Within optPBE-vdW, In5AlP3Sb3 [P3m1] is found to have a lowest optical phonon at the zone centre (negative if imaginary) of 25.20 cm⁻¹.
Within rVV10, C5H5FIN [P21/m, #11] is found to have a lowest optical phonon at the zone centre (negative if imaginary) of 32.23 cm⁻¹.
Rb2CsPO4 [I-42m, #121] was studied in PBEsol, where its lowest optical phonon at the zone centre (negative if imaginary) equals -33.20 cm⁻¹.
Within PET-OMat-S (machine-learned potential), ThFe2Si2 (thorium iron silicide) [I4/mmm, #139] (uniaxially strained by -2.4% along [100]) is found to have a lowest optical phonon at the zone centre (negative if imaginary) of 129.8 cm⁻¹.
Within r2SCAN+D3(BJ), C2H12F6N2Si [C2/c, #15] is found to have a lowest optical phonon at the zone centre (negative if imaginary) of -44.89 cm⁻¹.
CS2 [P42/mnm, #136] (at a pressure of 3 GPa) was studied in r2SCAN+D3(BJ), where its lowest optical phonon at the zone centre (negative if imaginary) equals 86.53 cm⁻¹.
GaSeF [P63mc, #186] was studied in PET-MAD-S 1.6 (machine-learned potential), where its lowest optical phonon at the zone centre (negative if imaginary) equals -66.35 cm⁻¹.
Within PBEsol, AlB2-type TaB2 [P6/mmm, #191] (uniaxially strained by +3.6% along [11-20]) is found to have a lowest optical phonon at the zone centre (negative if imaginary) of 364.2 cm⁻¹.
Within PET-OMat-S (machine-learned potential), Au2AlInO4 (gold aluminum indium oxide) [R-3m, #166] is found to have a lowest optical phonon at the zone centre (negative if imaginary) of 44.04 cm⁻¹.
Within MACE-MPA-0 (machine-learned potential), Pb2LaNbO6 (lead lanthanum niobium oxide) [C2/m, #12] is found to have a lowest optical phonon at the zone centre (negative if imaginary) of -58.27 cm⁻¹.
HgCdSTe [P3m1, #156] was studied in PET-MAD-S 1.6 (machine-learned potential), where its lowest optical phonon at the zone centre (negative if imaginary) equals 27.24 cm⁻¹.
Within PET-OMat-S (machine-learned potential), Ni3Au2AgSn2 [Amm2] is found to have a lowest optical phonon at the zone centre (negative if imaginary) of 33.00 cm⁻¹.
Sr3CuTiO6 (strontium copper titanium oxide) [C2/c, #15] was studied in PET-OMat-S (machine-learned potential), where its lowest optical phonon at the zone centre (negative if imaginary) equals 87.41 cm⁻¹.
the Fe-Ni-Sn compound Fe2NiSn3 [Cmmm, #65] was studied in HSE06, where its lowest optical phonon at the zone centre (negative if imaginary) equals 76.84 cm⁻¹.
Within MACE-MPA-0 (machine-learned potential), the Ta-Pt-Al compound Ta6PtAl2 [P-62m, #189] is found to have a lowest optical phonon at the zone centre (negative if imaginary) of 68.37 cm⁻¹.
Ba3ZnO4 (barium zinc oxide) [R-3c, #167] was studied in PBEsol, where its lowest optical phonon at the zone centre (negative if imaginary) equals 59.85 cm⁻¹.